1. Fe0.25Co0.75Sn2 (I4/mcm), random alloy: r²SCAN mean nearest-neighbour Fe–Fe distance 2.51 angstrom, average first-neighbour Fe–Co interatomic distance 2.61 angstrom, average first-neighbour Fe–Sn interatomic distance 2.79 angstrom, mean nearest-neighbour Co–Co distance 2.78 angstrom, average first-neighbour Co–Sn interatomic distance 2.74 angstrom
2. FexAl1−xF3 (x = 0.75) (R-3c, rhombohedral), random substitutional alloy: r²SCAN+U average first-neighbour Fe–F interatomic distance 1.93 angstrom, average first-neighbour Al–F interatomic distance 1.82 angstrom
3. Y0.5Dy1.5O3 (Ia-3), random alloy: r²SCAN average first-neighbour Y–O interatomic distance 2.28 angstrom, average first-neighbour Dy–O interatomic distance 2.28 angstrom
4. Fe0.5Pb0.5Pt3 (Pm-3m), random alloy: r²SCAN average first-neighbour Fe–Pt interatomic distance 2.77 angstrom, average first-neighbour Pb–Pt interatomic distance 2.88 angstrom
5. InxSc1−xTaO4 (x = 0.5) (P2/c, monoclinic), random substitutional alloy: r²SCAN average first-neighbour In–O interatomic distance 2.16 angstrom, average first-neighbour Sc–O interatomic distance 2.12 angstrom
6. HfxCr1−xSe2 (x = 0.952) (P-3m1, trigonal), random substitutional alloy: r²SCAN+rVV10 average first-neighbour Hf–Se interatomic distance 2.67 angstrom, average first-neighbour Cr–Se interatomic distance 2.59 angstrom
7. La3Ir0.5Sb0.5O7 (Cmcm, orthorhombic), random substitutional alloy: r²SCAN average first-neighbour Ir–O interatomic distance 1.99 angstrom, average first-neighbour Sb–O interatomic distance 2.00 angstrom
8. Cu2ZnSi0.875Sn0.125S4 (Pmn2_1, orthorhombic), random substitutional alloy: r²SCAN average first-neighbour Si–S interatomic distance 2.15 angstrom, average first-neighbour Sn–S interatomic distance 2.40 angstrom
9. AgIn0.875Ga0.125Se2 (I-42d), random alloy: r²SCAN+rVV10 average first-neighbour In–Se interatomic distance 2.60 angstrom, average first-neighbour Ga–Se interatomic distance 2.43 angstrom
10. LaTixGa1−xO3 (x = 0.375) (Pnma, orthorhombic), random substitutional alloy: r²SCAN+U average first-neighbour Ti–O interatomic distance 2.04 angstrom, average first-neighbour Ga–O interatomic distance 1.99 angstrom
11. Ca(VxAl1−x)2O4 (x = 0.375) (Pnma, orthorhombic), random substitutional alloy: r²SCAN+U average first-neighbour V–O interatomic distance 2.03 angstrom, average first-neighbour Al–O interatomic distance 1.95 angstrom
12. PbxV1−xO (x = 0.938) (P4/nmm, tetragonal), random substitutional alloy: r²SCAN+rVV10 average first-neighbour Pb–O interatomic distance 2.32 angstrom, average first-neighbour V–O interatomic distance 1.98 angstrom
13. Cu3Sb0.75Fe0.25S4 (I-42m, tetragonal), random substitutional alloy: r²SCAN average first-neighbour Sb–S interatomic distance 2.43 angstrom, average first-neighbour Fe–S interatomic distance 2.26 angstrom
14. Hf0.875Zr0.125SiO4 (I41/amd), random alloy: r²SCAN average first-neighbour Hf–O interatomic distance 2.19 angstrom, average first-neighbour Zr–O interatomic distance 2.20 angstrom
15. MnxSc1−xPd (x = 0.75) (P4/mmm, tetragonal), random substitutional alloy: r²SCAN mean nearest-neighbour Mn–Mn distance 2.88 angstrom, average first-neighbour Mn–Sc interatomic distance 2.97 angstrom, average first-neighbour Mn–Pd interatomic distance 2.75 angstrom, mean nearest-neighbour Sc–Sc distance 3.11 angstrom, average first-neighbour Sc–Pd interatomic distance 2.76 angstrom
16. (BixAs1−x)2Te3 (x = 0.6335) (R-3m, rhombohedral), random substitutional alloy: r²SCAN+rVV10 average first-neighbour Bi–Te interatomic distance 3.14 angstrom, average first-neighbour As–Te interatomic distance 3.00 angstrom
17. V3Si0.5Sn0.5 (Pm-3n, cubic), random substitutional alloy: r²SCAN average first-neighbour V–Si interatomic distance 2.63 angstrom, average first-neighbour V–Sn interatomic distance 2.77 angstrom
18. BaxSr1−xCu2O2 (x = 0.625) (I4_1/amd, tetragonal), random substitutional alloy: r²SCAN average first-neighbour Ba–O interatomic distance 2.79 angstrom, average first-neighbour Sr–O interatomic distance 2.63 angstrom
19. VxMn1−xB (x = 0.733) (Cmcm, orthorhombic), random substitutional alloy: r²SCAN average first-neighbour V–B interatomic distance 2.24 angstrom, average first-neighbour Mn–B interatomic distance 2.23 angstrom
20. InxGa1−xSe (x = 0.25) (P-6m2, hexagonal), random substitutional alloy: r²SCAN+rVV10 mean nearest-neighbour In–In distance 2.74 angstrom, average first-neighbour In–Ga interatomic distance 2.59 angstrom, average first-neighbour In–Se interatomic distance 2.63 angstrom, mean nearest-neighbour Ga–Ga distance 2.45 angstrom, average first-neighbour Ga–Se interatomic distance 2.46 angstrom
21. CrxMn1−xAu4 (x = 0.75) (I4/m, tetragonal), random substitutional alloy: r²SCAN average first-neighbour Cr–Au interatomic distance 2.88 angstrom, average first-neighbour Mn–Au interatomic distance 2.88 angstrom
22. CuxAg1−xAlTe2 (x = 0.125) (I-42d, tetragonal), random substitutional alloy: r²SCAN+rVV10 average first-neighbour Cu–Te interatomic distance 2.60 angstrom, average first-neighbour Ag–Te interatomic distance 2.77 angstrom
23. CdTe1−xSex (x = 0.114) (F-43m, cubic), random substitutional alloy: r²SCAN+rVV10 average first-neighbour Cd–Te interatomic distance 2.82 angstrom, average first-neighbour Cd–Se interatomic distance 2.67 angstrom
24. Cu2ZnGe0.125Sn0.875S4 (I-42m, tetragonal), random substitutional alloy: r²SCAN average first-neighbour Ge–S interatomic distance 2.28 angstrom, average first-neighbour Sn–S interatomic distance 2.44 angstrom
25. Fe0.733Nb0.267B (Cmcm), random alloy: r²SCAN average first-neighbour Fe–B interatomic distance 2.25 angstrom, average first-neighbour Nb–B interatomic distance 2.32 angstrom
26. TaxZr1−xIr3 (x = 0.25) (Pm-3m, cubic), random substitutional alloy: r²SCAN average first-neighbour Ta–Ir interatomic distance 2.76 angstrom, average first-neighbour Zr–Ir interatomic distance 2.80 angstrom
27. ScSe1−xAsx (x = 0.767) (Fm-3m, cubic), random substitutional alloy: r²SCAN average first-neighbour Sc–Se interatomic distance 2.78 angstrom, average first-neighbour Sc–As interatomic distance 2.72 angstrom
28. SrxCa1−xTa2O6 (x = 0.917) (Pnma, orthorhombic), random substitutional alloy: r²SCAN average first-neighbour Sr–O interatomic distance 2.60 angstrom, average first-neighbour Ca–O interatomic distance 2.54 angstrom
29. Co2Fe0.25Ta0.75Ga (Fm-3m, cubic), random substitutional alloy: r²SCAN average first-neighbour Co–Fe interatomic distance 2.50 angstrom, average first-neighbour Co–Ta interatomic distance 2.55 angstrom
30. SrGa3AlO7 (C2/c, monoclinic), random substitutional alloy: r²SCAN average first-neighbour Ga–O interatomic distance 1.84 angstrom, average first-neighbour Al–O interatomic distance 1.77 angstrom
31. Ni3Si0.25Ga0.75 (Pm-3m, cubic), random substitutional alloy: r²SCAN average first-neighbour Ni–Si interatomic distance 2.46 angstrom, average first-neighbour Ni–Ga interatomic distance 2.50 angstrom
32. Cu2Zn0.125Mg0.875SiS4 (Pmn2_1, orthorhombic), random substitutional alloy: r²SCAN average first-neighbour Zn–S interatomic distance 2.37 angstrom, average first-neighbour Mg–S interatomic distance 2.46 angstrom